Calculated properties

At the r²SCAN level, the (10-14) surface of dolomite-type BaTi(BO3)2 [R-3] (on: cation) (remark: with the H2O split) shows a H2O adsorption energy at a metal or metalloid cation site of -0.86 eV.
At the r²SCAN level, the (011) surface of Mg3(BO3)2 [Pnnm] shows a H2O adsorption energy at a metal or metalloid cation site of -0.97 eV, a CO adsorption energy at a metal or metalloid cation site of -0.32 eV and an adsorption energy difference (CO minus H2O) at a metal or metalloid cation site of 0.66 eV.